formula & space group & case & functional & mean distance to the nearest neighbour [Å] & distance between the film's outermost nuclei [Å] & shortest distance between two atoms [Å] \\
\hline
intermetallic NiAuSn$_{2}$(11$\bar{2}$0) surface & P$\bar{3}$m1 & 8.4 Å thin film & PBE & 2.616 & 6.373 & 2.573 \\
Ga2AlSb3 & Imm2 & (010) surface, 6.5 Å film & PBEsol & 2.652 & 4.884 & 2.642 \\
CuBS$_{2}$(1 1 0) surface & I$\bar{4}$2d & 7.0 Å thin film & PBEsol & 1.967 & 6.283 & 1.795 \\
BiSbSe$_{3}$(1 0 0) surface & Pnma & 5.8 Å thin film & PBEsol & 2.687 & 5.323 & 2.569 \\